## K2Ba2Hg2BiSb (P-4m2)
r²SCAN+D3(BJ) results
remark: doubtful: it includes the strain energy of another functional's geometry
KBaHgBi–KBaHgSb mixing energy (F-43m endmembers as reference): 0.087 meV atom⁻¹

## K4Ba4Hg4Bi3Sb (P-43m)
r²SCAN+D3(BJ) results
remark: doubtful: it includes the strain energy of another functional's geometry
KBaHgBi–KBaHgSb mixing energy (F-43m endmembers as reference): 0.062 meV atom⁻¹